We ran HSE06+D3 on MoTe7S16 (R-3m) and found that its theoretical density is 4.55 g/cm³ and its energy relative to competing phases is 176 meV per atom.
When BiErTe3 (R3m) is calculated with r²SCAN+rVV10, the G-modulus is 20 GPa and the E is 49 GPa.
We ran HSE06 on BaSb2O6 (P-31m) and found that its calculated smallest valence-to-conduction band separation at the same k-point is 4.94 eV and its calculated SOC-corrected band gap is 4.83 eV.
When 2H-ScCuO2(21-30) surface is calculated with PBEsol, the surface energy γ is 1.00 J/m².
We ran r2SCAN on Ca3Ir4Ge4 (I-43m) and found that its magnetic moment is 0.00 μB/atom.
We ran r2SCAN on Al4CON2 (I-42m) and found that its formation energy per atom is -1.51 eV atom⁻¹.
We ran r2SCAN on IrTa8 (I4/mmm) and found that its G-modulus is 67 GPa and its E is 183 GPa.
When BaCuSi (P213) is calculated with r2SCAN, the bulk elastic modulus is 55 GPa.